r2SCAN on HSE06 geometries predicts that a nearest-neighbor Mg_Zr–Cl_O pair in baddeleyite (ZrO2) (charge -2, spin 1/2, on the O site with 3 Zr at a mean 2.09 Å, about C1 symmetry, nucleus: Mg with 5 O at 1.97 to 2.25 Å and 1 Cl at 2.35 Å, part of the defect, 4.63 Å from the atom with the most spin) has a ²⁵Mg quadrupolar coupling constant C_Q of -5.70 MHz and a net spin within the atom's Voronoi cell of 0.000 electrons.
HSE06 gives Li on Mg's site next to Na on Mg's site in MgO (Fm-3m) (charge 0, spin 1, about C2v symmetry, nucleus: Mg with 6 O at 2.03 to 2.13 Å, 2.03 Å from the atom with the most spin, mean of 2 alike) (remark: HSE06, which gave the structure, may spread the hole too far) a ²⁵Mg quadrupolar coupling constant C_Q of -2.16 MHz, an EFG asymmetry (V_xx − V_yy)/V_zz of 0.69, a net spin within the atom's Voronoi cell of -0.004 electrons, a l = 0 projected spin population in the atom's PAW sphere of -0.002 electrons and an atomic p spin population ρ_p (PAW sphere) of -0.001 electrons.
HSE06 gives Mg on B's site next to O on N's site in h-BN (P63/mmc) (at the measured lattice, charge -1, spin 1/2, about Cs symmetry, nucleus: Mg with 3 N at 1.92 to 2.29 Å and 1 O at 2.01 Å, part of the defect, 2.39 Å from the atom with the most spin) a ²⁵Mg quadrupolar coupling constant C_Q of 15.8 MHz, an EFG asymmetry (V_xx − V_yy)/V_zz of 0.51, a net spin within the atom's Voronoi cell of 0.167 electrons, a l = 0 projected spin population in the atom's PAW sphere of 0.021 electrons, an atomic p spin population ρ_p (PAW sphere) of 0.023 electrons and an integrated d spin density inside the atomic PAW sphere of 0.006 electrons.
PBEsol on HSE06 geometries gives a nearest-neighbor Mg_Al–C_N pair in AlN (charge +1, spin 1/2, about C1 symmetry, nucleus: Mg with 3 N at 1.99 to 2.05 Å and 1 C at 2.37 Å, part of the defect, 2.37 Å from the atom with the most spin) (remark: this charge is never the stable one) a ²⁵Mg quadrupolar coupling constant C_Q of 14.9 MHz and a net spin within the atom's Voronoi cell of 0.041 electrons.
DD-PBE0 on HSE06 geometries gives a nearest-neighbor W_In–Mg_Zn pair in InGaZnO4 (P2/m, No. 10) (Ga and Zn ordered in rows, charge +1, spin 1, on the In site with 6 O at a mean 2.19 Å, about C1 symmetry, nucleus: Mg with 5 O at 1.96 to 2.21 Å, part of the defect, 3.57 Å from the atom with the most spin) (remark: sensitive to the k-mesh) a ²⁵Mg quadrupolar coupling constant C_Q of 3.49 MHz and a net spin within the atom's Voronoi cell of 0.001 electrons.
HSE06 gives Mg on Al's site next to Si on Al's site in alpha-Al2O3 (R-3c) (charge -1, spin 1/2, about C1 symmetry, nucleus: Mg with 6 O at 1.94 to 2.09 Å, part of the defect, 3.11 Å from the atom with the most spin) (remark: this charge is never the stable one) a ²⁵Mg quadrupolar coupling constant C_Q of 3.54 MHz, an EFG asymmetry (V_xx − V_yy)/V_zz of 0.69 and a net spin within the atom's Voronoi cell of 0.001 electrons.